Simulation summary

ZnCdP2O6 (space group R3) by PBE+D3 (remark: doubtful: the cell and its end members may not have kept one structure) => mixing enthalpy with respect to R3 CdPO3 and R3 ZnPO3 10.57 meV/atom